Calculated properties

wurtzite GaN [P63mc], Ge on Ga's site next to interstitial N, charge 0, atom: Ge with 4 N at 1.76 to 1.90 Å, part of the defect by HSE06 ΔSCF on r²SCAN geometries (remark: such values missed their lab check) → core-level Ge 2p binding-energy shift (relative to Ge on Ga's site at charge +1) -1.02 eV
porous organosilicate glass (SiCOH) with a CH3:Si ratio of 2:3 (Si27C18O45H54 model), reaction Si-O + HBr → Si-Br + H-O of one molecule with one Si-O bond, at one 1.62 Å bond picked as typical, with the attacked Si bonded to 4 O, and the leaving O to 2 Si at an angle of 141° to the bond by transition-state theory on r²SCAN+rVV10 (remark: not checked against measurements; the glass is a bond-switching model; rough, as the saddle's unstable mode wasn't resolved; no tunnelling or back reaction) → log10 of the prefactor in s⁻¹ (including the zero-point term, 900 °C) 11.4
monoclinic P21/c ZrO2 with 6.25% cation-site Sc doping and 1.56% of O sites vacant for charge compensation, clamped to the polar phase's (001) plane at -3% biaxial strain, in its own lowest orientation, one quasi-random Zr30Sc2O63 cell by r²SCAN+rVV10 (remark: not checked against measurements) → energy relative to the polar Pca21 film -24.2 meV per formula unit
B-doped wurtzite AlN with B on 4.17% of cation sites, (0001) film at +2% biaxial strain, one quasi-random Al46B2N48 cell by LDA (remark: the same calculation in r2SCAN+rVV10 missed its lab check) → optical permittivity perpendicular to c 4.55, optical permittivity along c 4.72
the reaction MoO2(NH2)* → MoO2(NH)* + H* on Mo/N-terminated β-Mo2N(001) by r²SCAN+rVV10//rev-vdW-DF2 (remark: the same calculation in rev-vdW-DF2 missed its lab check) → activation barrier from the adsorbed reactant 1.37 eV
alpha-aluminum(III) oxide [R-3c], C interstitial defect (C_i), charge 0, atom: C with 1 O at 1.31 Å and 2 Al at 1.91 to 1.96 Å, part of the defect by r²SCAN ΔSCF (remark: such values missed their lab check) → initial-state part of the C 1s shift (relative to C on Al's site at charge +1) -7.08 eV
metathesis reaction SiH2Cl2 + BH3 → SiH3Cl + BH2Cl in the gas phase by transition-state theory with Eckart tunneling on PW6B95-D3(BJ)//ωB97X-D3(BJ) (remark: not checked against measurements) → log10 of the rate constant in cm³ molecule⁻¹ s⁻¹ (100 °C, high-pressure limit) -18.0, log10 of the rate constant in cm³ molecule⁻¹ s⁻¹ (200 °C, high-pressure limit) -17.0, log10 of the rate constant in cm³ molecule⁻¹ s⁻¹ (300 °C, high-pressure limit) -16.3, log10 of the rate constant in cm³ molecule⁻¹ s⁻¹ (400 °C, high-pressure limit) -15.8
Zr(NMe2)4 adsorbed on fluorinated monoclinic HfO2(001), with 7.6 bridging F per nm², coverage 0.95 per nm², intact by HSE06-D3//r²SCAN+rVV10 (remark: not checked against measurements; one of several forms of this termination; the surface is metastable, as it has a lower form) → adsorption energy (negative if bound) -3.58 eV
indium gallium zinc oxide [P2/m], Sn-N pair (Sn_In–N_O), with its cations ordered, in its lowest form at each charge by DD-r²SCAN (remark: the pair may not be bound; not checked against measurements) → transition level above valence band (+1/0) 1.59 eV, pressure coefficient of the transition level's height above the valence band (+1/0) -19 meV/GPa, pressure coefficient of the transition level's depth below the conduction band (+1/0) 42 meV/GPa
peroxide center from intrinsic hole trapping (q = +2) in amorphous indium-gallium-zinc oxide with a metal atom ratio of 3:2:1, on atoms within a few Å of an O site at the top of the valence band, originally bonded to Ga at 2.01 Å, In at 2.12 Å, In at 2.12 Å, Zn at 2.15 Å by HSE (remark: a learned potential made the glass; not checked against measurements, and a related check on crystals missed; one site in one model) → transition level below conduction band (+2/0) 1.71 eV, transition level above valence band (+2/0) 0.69 eV
reaction Rh(cod)(Cp)* → Rh(cyclo[CCHCHCHCH])(cod)* + H* on Rh(111) precovered with 5.1 O per nm², 1.57 nm² cell, cod: 1,5-cyclooctadiene by rev-vdW-DF2 (remark: this method missed its lab check on clean surfaces' barriers; the barrier may be too high, as the path starts above the reactants' lowest state) → activation barrier from the adsorbed reactant 0.57 eV, energy of the transition state less that on the clean surface, both relative to the gas 0.14 eV
amorphous In-Ga-Zn-O (In:Ga:Zn = 1:1:2), In atom (neighbours O at 2.08, 2.14, 2.23, 2.26, 2.27 and 2.36 Å; nearest metal Zn at 2.99 Å; 5.22 Å from the defect) at an O vacancy holding one H (charge 0; as H on metal; the missing O was bonded to 1 Ga and 2 Zn; nearest metals Ga at 1.8 Å, Zn at 2.1 Å, Zn at 2.7 Å, Zn at 2.8 Å and Zn at 3.7 Å) by HSE06 on r²SCAN geometries (remark: not checked against measurements; a learned potential made the glass; it may ionize in a larger cell; this method's Ga and In couplings were 30 to 70% too small in two measured radicals; the isotropic part lacks core polarization; this form is never the stable one in HSE06) → isotropic ¹¹⁵In hyperfine coupling 119 MHz, principal ¹¹⁵In hyperfine value (smallest in size) 117 MHz, principal ¹¹⁵In hyperfine value (middle in size) 117 MHz, principal ¹¹⁵In hyperfine value (largest in size) 122 MHz